{"formula": "Co", "sg": "P6₃/mmc, no. 194", "case": "(0001) cleavage through a layer of substitutional Ta on Co sites, 4.78 Ta atoms/nm² (1 per 4 primitive surface cells), charge-neutral supercell, cleaved between atomic layers 1.98 Å apart", "xc": "GGA-PBEsol", "remark": "not checked against measurements", "relaxed work of separation W_sep (both surfaces combined) [J m⁻²]": 5.03}
{"formula": "reconstructed clean monoclinic HfO₂(001) in which each replaced O then gave way to 2 Cl, at 5.7 per nm²", "case": "recoil ejection of HfCl4 from the surface, collective outward surface-normal recoil of 3.703 eV on HfCl₄ with its co-shared ligands, 1 Hf-O and 2 Cl-Hf substrate bonds, Hf 1.98 Å below the highest atom, 1.06 nm² cell, 0 K, one trajectory", "xc": "r2SCAN molecular dynamics", "remark": "may be off, as the trajectory didn't conserve energy well", "magnetic moment summed over the atomic spheres of the HfCl₄ at 497.03 fs [Bohr magnetons]": 0.00, "magnetic moment summed over the atomic spheres of the HfCl₄ at 590.02 fs [Bohr magnetons]": 0.00}
{"formula": "wurtzite AlN", "case": "nitrogen-nitrogen pair (Nᵢ–Nᵢ), charge state +1, C1 symmetry", "xc": "PBEsol at r2SCAN's lattice", "average distance of 2 N neighbors from the other of the two N atoms in the defect [Å]": 1.377, "mean distance from N to 2 N neighbours for one of the defect's two N [Å]": 1.378}
{"formula": "wurtzite GaN", "case": "arsenic-zinc pair (As_{N}–Zn_{Ga}), charge 0, spin 1/2, about Cs symmetry, nucleus: As with 3 Ga at 2.28 to 2.29 Å and 1 Zn at 2.37 Å, part of the defect and with the most spin", "xc": "r2SCAN on HSE06 geometries", "remark": "the isotropic part lacks core polarization; in a test radical the isotropic part was over 25% off the all-electron value", "A_iso(⁷⁵As) [MHz]": 90.6, "axial hyperfine interaction parameter b for ⁷⁵As (where A∥ = a + 2b) [MHz]": 180}
{"formula": "amorphous Ga2O3", "case": "Ga atom (bonded to 4 O at 1.82 to 1.89 Å), defect-free, quenched sample 5", "xc": "r²SCAN", "remark": "such values missed their lab check; a learned potential made the glass", "⁷¹Ga QCC (C_Q) [MHz]": 18.7, "η (EFG)": 0.26}
{"formula": "monoclinic As₂Se₃", "case": "palladium at the arsenic position, 4e position, CN = 3 (Se), average neighbour distance 2.42 Å", "xc": "r2SCAN+rVV10", "QTAIM charge of the Pd atom with the defect in the +1 charge state [e]": 0.26, "QTAIM charge of the Pd atom with the defect in the 0 charge state [e]": 0.29, "QTAIM charge of the Pd atom with the defect in the -3 charge state [e]": 0.06}
{"formula": "chlorine incorporated in place of oxygen in an amorphous Ga-Zn-O network (Ga-to-Zn ratio of 2 to 1)", "case": "average over sites", "xc": "HSE06 (relaxed in HSE06)", "remark": "a learned potential made the glass; not checked against measurements; a lower hop is often missed; one hop doesn't show how mobile it is", "minimum Ea for a single Cl hop (q = +1) [eV]": 1.75}
{"formula": "bare Rh(111) surface", "case": "surface Rh atom (bonded to 9 Rh, and to C and Co of the adsorbate; 0.2 Å above the adsorbate-free surface's top heavy atom; one of 2 alike) beside intact adsorbed CoCp2, coverage 1.01 × 10¹⁴ cm⁻²", "xc": "r2SCAN on r2SCAN+rVV10 geometries", "remark": "partly dissociated, with a bond stretched by over 18%; includes a rearrangement of the slab", "ground-state partial charge on Rh from Bader analysis [e]": 0.00, "Bader charge of Rh with the core hole (hole charge included) [e]": -0.12, "Rh atomic spin moment (ground state) [Bohr magnetons]": -0.12, "spin moment on the rhodium atom in the core-hole final state [Bohr magnetons]": -0.05, "initial-state Rh 3d5/2 CLS range over like atoms (max − min) [eV]": 0.09}
{"formula": "bare tetragonal SrTiO3(001), TiO2-ended", "case": "etch step Br2(g) → Br (on 1 O) + Br (on 1 Ti) (Br2 breaking its Br-Br bond), 1.21 nm² cell", "xc": "transition-state theory on rev-vdW-DF2//r2SCAN+rVV10", "remark": "not checked against measurements; a lower path may exist", "log10 of the rate per empty site in s⁻¹ for gas-phase reactant at 1 Torr crossing the barrier at 600 °C": 3.7, "log10 of the first-order rate constant in s⁻¹ for reaction of the adsorbed reactant at 25 °C": 7.4, "log10 of the first-order rate constant in s⁻¹ for reaction of the adsorbed reactant at 250 °C": 9.4, "log10 of the first-order rate constant in s⁻¹ for reaction of the adsorbed reactant at 600 °C": 10.5}
{"formula": "NbC", "sg": "Fm-3m, no. 225", "case": "zinc at the niobium position", "xc": "r²SCAN", "net Bader charge of zinc [e]": 1.08, "local magnetic moment on Zn [Bohr magnetons]": 0, "Ω_rel [Å^3]": -0.7, "d_min(Zn-C) [Å]": 2.25}
{"formula": "(101) surface of α-cristobalite SiO₂ with 4.9 Q³ silanols/nm²", "case": "band of the O-H stretch of weakly hydrogen-bonded OH bonded to Si (the higher in wavenumber of 2 such; 3 modes per cell) at the reacting site before the step Al-O-H* + HfCl4 → Al-O-HfCl3* + HCl (earlier: AlMe3 monomer binds at O-H and loses Me as CH4, then H2O replaces the grafted group's Me with OH, releasing CH4 (twice)), 1.6 nm² surface cell", "xc": "r2SCAN+rVV10", "remark": "such values missed their lab check in r2SCAN+rVV10; rough for a hydrogen-bonded group", "ν_anh (Morse estimate) [cm-1]": 3582}
{"formula": "Mo(C6H6)2 adsorbed on Si-terminated Mo3Si(110)", "xc": "RPBE//rev-vdW-DF2", "remark": "the same calculation in rev-vdW-DF2 missed its lab check", "adsorption energy E_ads (negative = bound) [eV]": -0.01}
{"formula": "GaF₃(01-12) carrying one additional GaF₃ formula unit", "case": "ligand transfer F* + SiCl2(CH3)2 → Cl* + SiFCl(CH3)2, which hands Cl to the added Ga atom (originally bonded to 6 F), 2.01 nm² supercell", "xc": "transition-state theory on r2SCAN+rVV10", "remark": "this method missed its lab check on barriers; a bond has opened before the start, over an unknown barrier; a higher saddle may lie on the way; the barrier may be largely the molecule's release from another site", "log10 of the first-order rate constant in s⁻¹ for reaction of the adsorbed reactant at 150 °C": -2.2, "log10 of the first-order rate constant in s⁻¹ for reaction of the adsorbed reactant at 250 °C": 0.7, "log10 of the first-order rate constant in s⁻¹ for reaction of the adsorbed reactant at 350 °C": 2.6}
{"formula": "Pt(111)/monoclinic HfO₂(010)/Pt(111) stack", "case": "Hf atom (bonded to 4 O at 1.97 to 2.08 Å, 1 Pt at 2.67 Å and 1 N at 2.74 Å; bonded to the added N; 2.5 Å into the monoclinic HfO2(010) from the electrode's outer plane) at interstitial N (1.2 Å outside the electrode's outer plane) in a stack", "xc": "PBEsol ΔSCF on r2SCAN geometries", "remark": "atoms' shifts narrowly missed their lab check; one small model of the interface; the shift's zero is unsure by a few tenths of an eV; the frozen core made Hf's shifts 21% too large in test molecules", "ΔBE(Hf 4f) vs. the defect-free m-HfO₂(010) mean at 3–5.5 Å from the metal [eV]": -0.37, "Hf 4f binding energy shift due to initial-state effects, taking as reference the mean line 3 to 5.5 Å from the metal in the defect-free monoclinic HfO₂(010) film [eV]": 0.07, "final-state binding-energy shift ΔE_final of Hf 4f w.r.t. the site average in pristine m-HfO₂(010) at a distance of 3 to 5.5 Å from the metal [eV]": -0.44}
{"formula": "gaseous V(OH)2", "case": "name: dihydroxovanadium", "xc": "G0W0@ωB97X-D3(BJ)//ωB97X-D3(BJ)", "remark": "not checked against measurements", "binding energy of occupied level 1, counted from the highest, with levels of like energy grouped [eV]": 7.7, "binding energy of occupied level 2, counted from the highest, with levels of like energy grouped [eV]": 8.5, "binding energy of occupied level 3, counted from the highest, with levels of like energy grouped [eV]": 11.5, "binding energy of occupied level 4, counted from the highest, with levels of like energy grouped [eV]": 12.0, "binding energy of occupied level 5, counted from the highest, with levels of like energy grouped [eV]": 15.9, "binding energy of occupied level 6, counted from the highest, with levels of like energy grouped [eV]": 17.5}
{"formula": "Si-C bond of SiF₃-C₂H₅ cleaved by water in aqueous solution (a cluster model of an as-made or plasma-treated low-k film)", "case": "3 additional explicit water molecules, pure water, associative mechanism", "xc": "B3LYP-D4/C-PCM", "remark": "this method missed its lab check", "Gibbs free energy increase at 25 °C between the two points that define the ωB97M-V barrier [kJ/mol]": 154.7}
{"formula": "bare Ta(110) surface", "case": "Si atom (bonded to 3 C and Cl) of intact adsorbed SiMe3Cl, coverage 0.81 × 10¹⁴ cm⁻²", "xc": "r2SCAN on r2SCAN+rVV10 geometries", "remark": "at best metastable, as a reacted form is lower; a charge-transfer final state, so the main line may lie higher", "Bader charge of Si with the core hole (hole charge included) [e]": 1.60, "Bader electrons gained by the adsorbate upon core-hole creation (overestimates the charge transfer)": 0.89}
{"formula": "pristine Cu₂O (111) facet", "case": "surface O atom (bonded to H and 3 Cu; 0.1 Å below the adsorbate-free surface's top heavy atom) beside reacted HBr (split into Br (on Cu) and H (on O)), coverage 0.81 × 10¹⁴ cm⁻²", "xc": "r2SCAN ΔSCF on r2SCAN+rVV10 geometries", "remark": "its lab check passed, but had no case like this; another termination may be more stable; the surface is metastable, as it has a lower form; includes a rearrangement of the slab; other products may be lower", "EB(O 1s) (adsorbate-free surface E_vac = 0, calibrated to one experimental line) [eV]": 537.90, "O 1s binding energy shift relative to the substrate peak [eV]": 2.17, "O 1s CLS in the initial-state approximation, relative to the substrate peak [eV]": 1.05, "relaxation contribution to the O 1s chemical shift with respect to the substrate peak [eV]": 1.12}
{"formula": "HfZrO₄", "sg": "Pc, no. 7", "case": "gallium-tantalum pair (Ga_{Hf}–Ta_{Hf}), -2 charge state, polar o-phase, Hf and Zr ordered on alternate (001) planes", "xc": "r²SCAN", "remark": "such values missed their lab check", "initial-state chemical shift of the oxygen 1s binding energy for one atom 5.9 Å from the centre of the defect, referenced to the perfect lattice [eV]": -0.45}
{"formula": "bare Ge(100)-p(2×2), buckled-dimer reconstruction", "case": "reaction H2O → OH* + H* (dissociative adsorption), 1.28 nm² supercell", "xc": "rev-vdW-DF2//r2SCAN+rVV10", "remark": "r2SCAN+rVV10 missed its lab check on barriers", "activation energy from the adsorbed state [eV]": 0.75, "TS energy vs. separated reactants [eV]": 0.27, "backward reaction barrier [eV]": 1.00}
{"formula": "rutile TiO₂", "case": "osmium at the titanium position, Q = 0, S = 1, pseudo-D2h symmetry", "xc": "r2SCAN on HSE06 geometries", "net unpaired spin on all oxygen atoms combined [electrons]": 0.55, "net unpaired spin on all osmium atoms combined [electrons]": 1.35, "net unpaired spin on all titanium atoms combined [electrons]": 0.10}
{"formula": "gaseous MoO2Cl2(py)", "case": "name: dichlorodioxo(pyridine)molybdenum", "xc": "binary-encounter-Bethe (BEB) theory on Hartree-Fock orbitals with an ωB97M-V threshold", "remark": "not checked against measurements", "total electron-impact ionization cross section Q_ion(12 eV) [Å²]": 0.375}
{"formula": "gallium zinc oxide (amorphous, 5 Ga per 1 Zn)", "case": "Zn atom (bonded to 4 O; to 5 O without the defect; 3.86 Å from the defect) at an O vacancy holding one H (charge +1; as H on metal; the missing O was bonded to 3 Ga; nearest metals Ga at 1.7 Å, Ga at 2.7 Å, Ga at 2.8 Å, Ga at 3.1 Å and Ga at 3.4 Å)", "xc": "r²SCAN", "remark": "not checked against measurements; a learned potential made the glass; without the cell's charged background, about 0.2 eV higher per unit of positive charge; with the core hole its sign may differ", "initial-state zinc 1s core-electron binding energy minus its mean value in the film without defects [eV]": 0.41, "Zn 1s binding energy shift in the initial-state approximation, relative to the same atom without the defect [eV]": 0.39}
{"formula": "clean Si(001)-2×1", "case": "band of the As-H stretch of AsH2 bonded to Si (the higher in wavenumber of 2 such; one mode per cell) at the reacting site after the step AsH3(g) → AsH2* + H* (at the two atoms of one dimer (bare Si and bare Sn)), 2.4 nm² cell", "xc": "rev-vdW-DF2", "remark": "not checked against measurements; the product may have lower forms", "IR intensity per cell with the field normal to the surface [km/mol]": 2.8}
{"formula": "amorphous In-Zn oxide (In:Zn = 1:3)", "case": "O atom (bonded to 2 In and 2 Zn; 2.65 Å from the defect) at interstitial H (charge -1; as H on metal; nearest metals Zn at 1.7 Å, Zn at 1.8 Å, Zn at 2.4 Å, Zn at 3.0 Å and Zn at 3.3 Å)", "xc": "LAK on r2SCAN geometries", "remark": "such values missed their lab check; a learned potential made the glass; it may ionize in a larger cell; usually not the lowest form at this charge", "¹⁷O QCC (C_Q) [MHz]": -2.38}
{"formula": "indium gallium oxide (amorphous, 1 In per 5 Ga)", "case": "O atom (bonded to 3 Ga; 3.62 Å from the defect) at interstitial H (charge -1; as a hydroxyl; nearest metals Ga at 2.4 Å, Ga at 2.5 Å, In at 2.6 Å, Ga at 3.0 Å and Ga at 3.1 Å)", "xc": "HSE06 on r2SCAN geometries", "remark": "such values missed their lab check; a learned potential made the glass; metals trap two of the electrons, and in HSE06 such forms are almost never as stable as charge +1", "¹⁷O QCC (C_Q) [MHz]": 4.74}
{"formula": "cubic BAs", "sg": "F-43m", "case": "As on B's site next to interstitial H, charge -1, atom: As with 1 H at 1.58 Å and 4 As at 2.39 to 2.59 Å, part of the defect", "xc": "r2SCAN ΔSCF", "remark": "such values missed their lab check; one k-point can split like atoms by about 0.3 eV", "As 3d XPS chemical shift relative to the defect-free host [eV]": -1.10, "initial-state As 3d binding-energy shift with respect to the pristine crystal [eV]": -0.62, "final-state term of the As 3d CLS (referenced to the defect-free bulk) [eV]": -0.48}
{"formula": "gaseous SeMePh", "case": "name: methyl(phenyl)selenium", "xc": "r2SCAN-D4//ωB97X-D3(BJ)", "remark": "not checked against measurements", "vertical ionization potential [eV]": 7.58, "AIE [eV]": 7.52}
{"formula": "fluorinated bixbyite In2O3(111), with 10.1 F per nm²", "case": "recoil ejection of InF from the surface, kick along the outward normal to the group InF as a whole with ligands that it shared with its neighbours, which has 2 In-O, 3 In-F and 1 F-In bonds to the surface and whose In lies 1.32 Å below the highest atom, 1.78 nm² cell at 0 K", "xc": "r2SCAN molecular dynamics", "remark": "not checked against measurements; it probably comes clear as an ion, and the cost of making it neutral is counted", "kinetic energy left in the outward centre-of-mass motion of InF₄ once free of the surface, estimated for a recoil of 11.77 eV [eV]": 0.06}
{"formula": "gaseous BMe2Ph", "case": "name: dimethyl(phenyl)borane", "xc": "ωB97M-V without VV10//ωB97X-D3(BJ)", "dipole moment [D]": 0.39}
{"formula": "cubic InAs", "sg": "F-43m, no. 216", "case": "manganese at the indium position, charge state -1, 5 unpaired electrons", "xc": "GGA-PBEsol", "remark": "the host's gap nearly or wholly closes in this functional", "Mn–As bond-stretching stiffness for each of the 4 As atoms closest to Mn [eV/Å²]": 4.5}
{"formula": "H_i near the interfaces of the HfO₂/SiO₂/Si(001) stack", "case": "1.3 Å into the amorphous SiO2 from interface 1, the upper (001) face of Si against SiO2, bonded to 1 Si at charge +1, bonded to 1 Si at charge -1, Fermi level at the VBM of Si, against H2 molecules", "xc": "HSE", "remark": "one site in one model; its rebonding leaves an atom further out short of a bond; not converged with the cell's size; not checked against measurements", "ΔEf, charge state +1 [eV]": 0.86}